Simulation summary

crystal  system  theory  greatest internuclear distance among the carbon–fluorine bonds [Å]
gaseous (CF3)2CHOH⁺  doublet, cation of: hexafluoroisopropanol  ωB97X-D3(BJ)  1.336